Computed values

amorphous SiCN:H dielectric whose H atomic fraction is 39% (represented by Si36N22C28H54), reaction Si-C + H2 → Si-H + H-C of one molecule with one Si-C bond, at one 1.95 Å bond picked for a low transition state, with the attacked Si bonded to 2 N and 2 C, and the leaving C to 1 H and 3 Si at angles of 85°, 108° and 122° to the bond, in the product | r2SCAN+rVV10 (remark: the glass is a bond-switching model) | distance from the attacked Si to the leaving C: 3.30 Å | distance from the attacked Si to the molecule's attacking H: 1.47 Å | distance from the molecule's attacking H to the transferred H: 1.93 Å | distance from the leaving C to the transferred H: 1.09 Å
amorphous carbon-doped silicon oxide (SiCOH) with a methyl/Si molar ratio of two thirds (represented by Si27C18O45H54), reaction Si-CH3 + H2S → Si-SH + CH4 of one molecule with one Si-CH3 bond, at one 1.85 Å bond picked as typical, with the attacked Si bonded to 3 O and 1 C, and the leaving C to 3 H and 1 Si at angles of 108°, 112° and 113° to the bond, with the molecule beside it, before it reacts | r2SCAN+rVV10 (remark: the glass is a bond-switching model) | distance from the attacked Si to the leaving C: 1.85 Å | distance from the attacked Si to the molecule's S: 4.16 Å | distance from the molecule's S to the transferred H: 1.34 Å | distance from the leaving C to the transferred H: 2.78 Å